Calculated properties

HISS+SOC gives Ge3Sn (space group P-6m2) a theoretical band gap of 0.00 eV.
DD-r²SCANH predicts that monoclinic RbLiCd₃O₄ (space group Cm, No. 8) (+1% [010] uniaxial strain) has a theoretical band gap of 2.87 eV.
DD-r²SCANH predicts that wurtzite zinc monoxide (under biaxial strain of +1.6% in the (10-10) plane, other dimensions fixed) has a theoretical band gap of 2.58 eV. Experiment gives unstrained ZnO (wurtzite, P63mc) a band gap of 3.2 eV.
PBEsol+DMFT gives TaRuSb (space group F-43m) a theoretical band gap of 0.71 eV.